DFT results

## amorphous InGaZnO_x (In/Ga/Zn molar ratio 1/4/1), O atom (neighbours Ga at 1.82 Å (which has 4 O), Ga at 1.93 Å (5 O), In at 2.22 Å (2 O); 3.57 Å from the defect) at an O vacancy holding one H (charge -1; as H on metal; the missing O was bonded to 1 In and 2 Ga; nearest metals Ga at 1.8 Å, Ga at 2.0 Å, In at 2.5 Å, Zn at 3.3 Å and Ga at 3.4 Å)
DFT-r2SCAN results
remark: such values missed their lab check; a learned potential made the glass; it may ionize in a larger cell; metals trap two of the electrons, and in HSE06 such forms are almost never as stable as charge +1
¹⁷O QCC (C_Q): 5.00 MHz
asymmetry η_Q of the quadrupole coupling tensor: 0.67

## amorphous In-Ga-Zn oxide (In:Ga:Zn = 1:2:1), O atom (bonded to 1 In and 2 Ga; 3.83 Å from the defect) at an O vacancy (charge 0; the missing O was bonded to 2 Ga and 1 Zn; nearest metals Zn at 1.6 Å, Ga at 1.7 Å, Ga at 2.3 Å, Ga at 2.8 Å and Zn at 3.7 Å)
LAK on r2SCAN geometries results
remark: such values missed their lab check; a learned potential made the glass
¹⁷O QCC (C_Q): 5.10 MHz

## amorphous GaZnO_x (Ga/Zn = 1/2), O atom (bonded to 2 Ga and 2 Zn at 1.88 to 2.15 Å), defect-free, quenched sample 7
HSE06 on r2SCAN geometries results
remark: such values missed their lab check; a learned potential made the glass
¹⁷O QCC (C_Q): 3.86 MHz

## amorphous GaZnO_x (Ga/Zn = 5/1), O atom (bonded to 3 Ga; 2.46 Å from the defect) at an O vacancy (charge 0; the missing O was bonded to 1 Ga and 2 Zn; nearest metals Ga at 1.5 Å, Zn at 1.6 Å, Zn at 2.5 Å, Ga at 3.2 Å and Ga at 3.5 Å)
DFT-r2SCAN results
remark: such values missed their lab check; a learned potential made the glass
¹⁷O QCC (C_Q): 5.77 MHz
asymmetry η_Q of the quadrupole coupling tensor: 0.34